Calculated properties

Formula, Space group, Case, Method, Elastic constant C33 [GPa], Elastic constant C44 [GPa], Poisson's ratio (Hill average), Longitudinal speed of sound in a polycrystal [km/s], Transverse speed of sound in a polycrystal [km/s], Elastic Debye temperature [K]
Rb3ClBr2, P-3m1, on the lattice of Cs3ClBr2, HSE06, 12.25, 4.32, 0.172, 2.082, 1.311, 118.6
rhombohedral thallium bismuth sulfide TlBiS2, No. 160, -, r2SCAN, 59.95, 15.08, 0.297, 2.966, 1.593, 175.3
ScPt5As, P4/mmm, on the lattice of ScPt5P, HSE06, 389.2, 98.52, 0.331, 4.848, 2.435, 326.7
tetragonal lithium magnesium aluminum selenide LiMg2AlSe4, No. 82, -, r2SCAN, 60.74, 26.04, 0.316, 4.607, 2.388, 273.6
Sc4Ni3In, R-3m, on the lattice of Sc4Pd3In, HSE06, 111.0, 34.23, 0.344, 4.305, 2.097, 262.4
tetragonal yttrium rhodium carbide YRhC, No. 131, at the lattice parameters of YCoC, r2SCAN, 174.3, 50.31, 0.351, 6.249, 2.994, 404.5
rhombohedral Ti-Co-Zn compound Ti2Co3Zn, No. 166, -, PBEsol, 335.6, 76.53, 0.301, 6.501, 3.467, 499.6
tetragonal Mg-Sc-Rh compound MgSc2Rh, No. 123, -, r2SCAN, 67.97, 53.57, 0.317, 4.966, 2.573, 315.6